Computed values

alpha-quartz GeO2 (P3121), P on O's site | DD-RSH-CAM | distance from the P atom to its nearest neighbour, O (charge +7): 1.51 Å | displacement of the P atom from the lattice site (charge +7): 2.78 Å | distance from the P atom to its nearest neighbour, O (charge +6): 1.50 Å | displacement of the P atom from the lattice site (charge +6): 2.87 Å | displacement of the P atom from the lattice site (charge +3): 1.96 Å
normal spinel MgAl2O4, substitutional P impurity at the Mg site (PMg) | HSE | distance from the P atom to its nearest neighbour, O (charge +3): 1.56 Å | displacement of the P atom from the lattice site (charge +3): 0.01 Å | distance from the P atom to its nearest neighbour, O (charge +1): 1.64 Å | displacement of the P atom from the lattice site (charge +1): 1.02 Å | distance from the P atom to its nearest neighbour, O (charge 0): 1.87 Å | displacement of the P atom from the lattice site (charge 0): 0.68 Å